[r2SCAN] BaMg2Cu (space group No. 160): basal-plane resistivity scaling figure of merit (ρ_0λ) = 13.40 10⁻¹⁶ Ω m², product of resistivity and electron mean free path along the c direction = 22.75 10⁻¹⁶ Ω m²
[Hartree-Fock] dipotassium diselenide (space group No. 194) (remark: without LO-TO splitting): highest-frequency Γ mode without LO–TO splitting = 281 1/cm
[PBEsol] BaWSe4 (space group No. 88): calculated E_g (direct) = 0.926 eV
[CAM-B3LYP] zinc oxide: calculated E_gap = 5.62 eV [experiment: band gap = 3.2 eV (bulk)]
[GAM] CdHg2S2Se (space group No. 36): atomic volume = 29.3 Å3/atom
[MACE-MPA-0 (machine-learned potential)] Ti3TaIn2 (space group No. 123): stiffness matrix element C44 = 74.78 GPa, Voigt-Reuss-Hill Poisson ratio ν_VRH = 0.348, speed of sound (longitudinal, polycrystalline) = 4.390 km s⁻¹, polycrystalline shear wave velocity = 2.120 km s⁻¹, θ_D from elastic constants = 266.8 K
[PET-MAD-S 1.6 (machine-learned potential)] CdMg4S4Se (space group R3m): bulk modulus B_0 = 56 GPa
[GFN1-xTB (tight binding)] ordered AlP0.8As0.2 (space group No. 119), under uniaxial strain of -1.2% in the [100] direction: atomic volume = 21.4 Å3/atom
[PBEsol] V3Al (space group No. 123), biaxially strained by -0.8% in the (100) plane: atomic volume = 13.4 Å3/atom
[LDA] Ti3CoPt2Ge3 (space group No. 155): electronic DOS in a window of about ±0.4 eV centered on the Fermi energy = 0.680 states/eV per atom
[SCAN+rVV10] Mo4C3 (space group Cmmm): E_form = -0.01 eV atom⁻¹
[PBEsol] Ba2SrAs2 (space group No. 164), biaxially strained by +0.75% in the (0001) plane (remark: without LO-TO splitting): highest-frequency Γ mode without LO–TO splitting = 140 1/cm
[HISS] La3BiS3 (space group No. 12): CBM effective mass = 0.37 m0
[PBEsol] Pb3ZrTi2O9 (space group No. 99) (remark: doubtful: it relaxed to a cell whose proportions differ from the given one's by over 8%): bulk modulus B_0 = 103 GPa
[PBEsol] Hf2Zr2O (space group No. 123) (remark: without LO-TO splitting): highest-frequency Γ mode without LO–TO splitting = 475 1/cm
[HSE06] cadmium diphosphide (space group No. 33): calculated E_gap = 2.13 eV [experiment: CdP2 (phase not stated): band gap = 1.93 eV (approximate)]
[r2SCAN] Ti2IrAl2 (space group No. 2): electronic DOS in a window of about ±0.4 eV centered on the Fermi energy = 0.700 states/eV per atom, highest Γ-point phonon frequency of the simulation cell = 378.8 1/cm
[PET-OMat-S (machine-learned potential)] PdRu7Si4 (space group No. 121): atomic volume = 14.9 Å3/atom
[r2SCAN-L] Ta2Ti2Ru (space group No. 139) (remark: doubtful: it includes the strain energy of another functional's geometry): E_form = -0.16 eV atom⁻¹
[LDA (VWN)] TaNbRu3 (space group No. 63): calculated E_gap = 0.00 eV
[LDA] Ca2H2BrI (space group P4mm), on the lattice of Sr2H2BrI: lowest zone-center optical phonon frequency (negative if imaginary) = 61.82 1/cm, ε_∞ (isotropic average) = 4.607, isotropically averaged refractive index n(λ → ∞) = 2.146, optical birefringence (extraordinary minus ordinary) = 0.003
[MACE-MPA-0 (machine-learned potential)] V5Ga (space group No. 10): atomic volume = 13.5 Å3/atom
[r2SCAN+D3(BJ)-ATM] BaPtAs2O8 (space group No. 12) (remark: doubtful: it includes the strain energy of another functional's geometry): E_form = -1.59 eV atom⁻¹
[PBEsol] MgAg2SiSe4 (space group No. 121), under uniaxial strain of -1.5% in the [001] direction: lowest zone-center optical phonon frequency (negative if imaginary) = 32.18 1/cm